{"formula": "hydroxylated hexagonal La2O3(0001), with 10.0 OH per nm²", "case": "tetrakis(dimethylamido)hafnium adsorbed on a full inhibitor layer of aniline (bound by aniline + OH* → C6H6N* + H2O; 3.3 per nm²), 1.20 nm² cell, gas at 10 Pa", "xc": "transition-state theory on optB88-vdW//r²SCAN+rVV10", "remark": "not checked against measurements; the slab has a lower form; the surface has many forms, and lower ones may exist; with estimated vibrations", "log10(equilibrium coverage) of the molecularly adsorbed species at 250 °C, as a fraction of sites and with reactions neglected": -6.3}
{"formula": "clean (100) surface of TiN", "case": "RuO4 adsorbed on a full inhibitor layer of octylphosphonic acid (bound by OctPO3H2 → PC8H18O3* + ½ H2; 5.0 per nm²), surface cell area 1.78 nm², p = 10 Pa", "xc": "transition-state theory on r²SCAN+rVV10", "remark": "not checked against measurements; its electronic state is in doubt; with estimated vibrations", "log10(equilibrium coverage) of the molecularly adsorbed species at 250 °C, as a fraction of sites and with reactions neglected": 0.0}
{"formula": "clean Mo(110) surface", "case": "MoO2Cl2 adsorbed on a full inhibitor layer of pyridine (bound by pyridine → C5H4N* + ½ H2; 4.6 per nm²), surface cell area 1.54 nm², p = 10 Pa", "xc": "transition-state theory on optB88-vdW//r²SCAN+rVV10", "remark": "not checked against measurements; it binds more strongly between the inhibitors; the adsorbed precursor is ionized, so this holds only at about one per cell; with estimated vibrations", "log10(equilibrium coverage) of the molecularly adsorbed species at 400 °C, as a fraction of sites and with reactions neglected": -3.9}
{"formula": "amorphous SiO2 with 4.1 OH per nm²", "case": "tricarbonyl(trimethylenemethane)ruthenium adsorbed on a full inhibitor layer of (dimethylamino)dimethyl(octyl)silane (bound by SiMe2(nOct)(NMe2) + H* → SiC10H23* + C2H7N; 2.8 per nm²), less one molecule per cell,, 1.45 nm² cell, gas at 10 Pa", "xc": "transition-state theory on HSE06-D3(BJ)//r²SCAN+rVV10", "remark": "not checked against measurements; one patch of a glass that a learned potential made; the reference layer relaxed to a lower form; the slab has a lower form; with estimated vibrations", "log10(equilibrium coverage) of the molecularly adsorbed species at 250 °C, as a fraction of sites and with reactions neglected": -8.1}
{"formula": "amorphous HfO2 with 6.7 OH per nm²", "case": "diethylzinc adsorbed on a full inhibitor layer of (dimethylamino)trimethylsilane (bound by SiMe3(NMe2) + H* → SiC3H9* + C2H7N; 2.5 per nm²), less one molecule per cell,, 1.19 nm² cell, gas at 10 Pa", "xc": "transition-state theory on ωB97M-V//r²SCAN+rVV10", "remark": "not checked against measurements; one patch of a glass that a learned potential made; with estimated vibrations", "log10(equilibrium coverage) of the molecularly adsorbed species at 250 °C, as a fraction of sites and with reactions neglected": -3.7}
{"formula": "clean Ru(0001) surface", "case": "RuO4 adsorbed on a full inhibitor layer of benzenethiol (bound by PhSH → C6H5S* + ½ H2; 1.9 per nm²), surface cell area 1.57 nm², p = 10 Pa", "xc": "transition-state theory on r²SCAN+rVV10", "remark": "not checked against measurements; with estimated vibrations", "log10(equilibrium coverage) of the molecularly adsorbed species at 250 °C, as a fraction of sites and with reactions neglected": 0.0}
{"formula": "clean Cu(111) surface", "case": "HfCl4 adsorbed on a full inhibitor layer of isopropanol (bound by iPrOH → C3H7O* + ½ H2; 3.4 per nm²), surface cell area 1.48 nm², p = 10 Pa", "xc": "transition-state theory on r²SCAN+rVV10", "remark": "not checked against measurements; the adsorbed precursor has a lower state, perhaps behind a barrier; with estimated vibrations", "log10(equilibrium coverage) of the molecularly adsorbed species at 250 °C, as a fraction of sites and with reactions neglected": -9.1}
{"formula": "clean W(110) surface", "case": "Mo(CO)6 adsorbed on a full inhibitor layer of aniline (bound by aniline → C6H6N* + ½ H2; 2.7 per nm²), surface cell area 1.48 nm², p = 10 Pa", "xc": "transition-state theory on optB88-vdW//r²SCAN+rVV10", "remark": "not checked against measurements; with estimated vibrations", "log10(equilibrium coverage) of the molecularly adsorbed species at 250 °C, as a fraction of sites and with reactions neglected": -6.5}
{"formula": "a-Si3N4 with 4.3 NH2/nm² and 4.3 NH/nm²", "case": "tricarbonyl(trimethylenemethane)ruthenium adsorbed on a full inhibitor layer of pinacolborane (bound by HBpin + H* → BC6H12O2* + H2; 1.7 per nm²), surface cell area 1.16 nm², p = 10 Pa", "xc": "transition-state theory on r²SCAN+rVV10", "remark": "not checked against measurements; one patch of a glass that a learned potential made; the slab has a lower form; with estimated vibrations", "log10(equilibrium coverage) of the molecularly adsorbed species at 250 °C, as a fraction of sites and with reactions neglected": -9.1}